DFT results

When orthorhombic Sr3Ni7N4 (Immm) is calculated with r²SCAN, the magnetic moment per atom is 0.00 μ_B/atom.
When trigonal TiV2MoZn2C2 (P3m1) is calculated with r²SCAN (remark: the magnetic order is undecided), the magnetic moment per atom is 0.02 μ_B/atom.
When Mg2In7 (P-31m) is calculated with anisotropic Eliashberg theory in r2SCAN, the superconducting transition temperature from anisotropic Eliashberg theory in r2SCAN, including any correction for spin-orbit coupling is 3.0 K.
We ran r²SCAN on orthorhombic scandium tellurate (P212121) and found that its B_0 is 168 GPa.
We ran r2SCAN+rVV10 on the (201) surface of N (P42/mnm) and found that its surface formation energy is 0.05 J/m^2.
We ran the Boltzmann equation for a metal (on r2SCAN's electron-phonon coupling, with PBEsol's spin-orbit correction) on rhombohedral NbW2C2 (R-3m) and found that its electron λ_mfp (300 K, r2SCAN, any SOC correction applied) is 3.9 nm, its resistivity due to electron-phonon scattering at 300 K is 26.67 micro-ohm cm, its electrical resistivity of a square nanowire 8 nm wide at 300 K (r2SCAN, with any SOC correction) is 32.2 micro-ohm cm, its Drude relaxation time at 300 K (r2SCAN, with any spin-orbit correction) is 5.8 fs, its ρ_max/ρ_min over directions (r2SCAN, SOC-corrected where applicable) is 1.53 and its electrical resistivity due to phonon scattering at 300 K in the direction of highest conductivity (r²SCAN plus any spin-orbit coupling correction) is 23.61 micro-ohm cm.
When double perovskite Ca2InTaO6 is calculated with GGA-PBEsol, the B_0 is 159 GPa.
When tetragonal zinc tantalate(103) surface (P42/mnm) is calculated with r²SCAN, the surface formation energy is 1.24 J/m^2.
We ran HSE on tetragonal KAlTe2 (I4/mcm) and found that its formation energy is -0.93 eV per atom.
We ran Boltzmann equation in r2SCAN, with Hf's mass set to 54.9 on LiMnHfSe4 (Imma) (temperature: 300, mass of: Hf, mass: 54.9) and found that its average phonon linewidth-to-frequency ratio at 300 K from the r2SCAN Boltzmann transport equation with the mass of one element modified is 4.01 %, its relative coherence contribution to the lattice thermal conductivity at 300 K (BTE, r2SCAN, one element's mass changed) is 9.16 %, its Γ_4ph/Γ_total of heat-carrying phonons at 300 K (r2SCAN, BTE, mass of one element changed) is 17.7 % and its phonon MFP at 50% κ_L accumulation at 300 K from the r2SCAN BTE with the atomic mass of one element modified is 29.0 nm.
We ran r²SCAN on the (001) surface of Cu2HgSiTe2Se2 (Fmm2) (remark: may be polar) and found that its surface formation energy is 0.69 J/m^2.
We ran phonons alone in r2SCAN, at 300 K on Heusler Rh2CuSn and found that its electronic mean free path ℓ at T = 300 K calculated with r²SCAN is 34.0 nm.